Simulation summary

compound; symmetry; system; method; result
L12 Ru3Nb; -; substitutional aluminum impurity at the niobium site, 25% Al doping; r2SCAN; mean density of states in a window of roughly ±0.4 eV centred on E_F 1.097 states/eV per atom
InZr3C; Pm-3m; -; PBEsol; "mean density of states in a window of roughly ±0.4 eV centred on E_F 0.533 states/eV per atom; Hill shear modulus 82.06 GPa; Young's modulus (Voigt–Reuss–Hill average) 206.8 GPa; C11 282.7 GPa; C12 73.91 GPa; C44 69.80 GPa"
Nb2PdS4Se2; C2/m; substitutional aluminum impurity at the palladium site, on 1 of 5 sublattice sites; r2SCAN; mean density of states in a window of roughly ±0.4 eV centred on E_F 0.154 states/eV per atom
NiCaBa3; R-3m; -; GAM; mean density of states in a window of roughly ±0.4 eV centred on E_F 0.939 states/eV per atom
Au2Pt7Sr3; C2/m; substitutional cadmium impurity at the gold site, on 1 of 6 sublattice sites; r²SCAN+SOC; mean density of states in a window of roughly ±0.4 eV centred on E_F 0.502 states/eV per atom
YSi; Cmcm; -; HISS+SOC; mean density of states in a window of roughly ±0.4 eV centred on E_F 0.478 states/eV per atom
Co9MoTi2; R3m; -; PBEsol; mean density of states in a window of roughly ±0.4 eV centred on E_F 1.263 states/eV per atom
SnLa4Sb2; I-42d; neutral vacant antimony site, 28-site supercell; optB88-vdW; mean density of states in a window of roughly ±0.4 eV centred on E_F 0.971 states/eV per atom
Ni3Rh3Nb2; Pmmm; neutral rhodium-on-nickel antisite defect (next to 4 Nb, 4 Ni and 4 Rh), 32-site supercell; r²SCAN+rVV10; mean density of states in a window of roughly ±0.4 eV centred on E_F 0.612 states/eV per atom
ZrHf2C3; P-3m1; neutral vacant zirconium site, 36-site supercell; PBEsol; mean density of states in a window of roughly ±0.4 eV centred on E_F 0.298 states/eV per atom
Hf2Ge; I4/mcm; substitutional beryllium impurity at the germanium site, 12.5% Be doping; PBEsol; mean density of states in a window of roughly ±0.4 eV centred on E_F 0.607 states/eV per atom
Pd6Y2Sb3; P31m; substitutional tin impurity at the antimony site, on 1 of 9 sublattice sites; HSE06; mean density of states in a window of roughly ±0.4 eV centred on E_F 0.349 states/eV per atom